DFT results

According to DFT-r2SCAN, Mg5O4Te (Cmcm) has a net spin moment of 0.00 μB per atom.

At the r2SCAN+rVV10 level, CsZr2Au3Ga3 (P-6m2) shows a net spin moment of 0.00 μB per atom.

According to DFT-r2SCAN, ordered Ta0.75Nb0.25MnCo2Sb2 (R3m) (remark: the magnetic order is undecided) has a net spin moment of 0.00 μB per atom.

At the DFT-HSE06 level, CaGaTaO5 (C2/c) shows a net spin moment of 0.00 μB per atom.

According to DFT-r2SCAN, Ni4Zn5As4 (P-43m) has a net spin moment of 0.00 μB per atom.

At the r2SCAN+rVV10 level, Ba2Ta2O7 (I4/mmm) shows a net spin moment of 0.00 μB per atom.

At the DFT-r2SCAN level, CaSc7In8Te16 (C2/m) shows a net spin moment of 0.00 μB per atom.

According to DFT-r2SCAN, Al4Zr3Ta3N12 (R-3m) has a net spin moment of 0.00 μB per atom.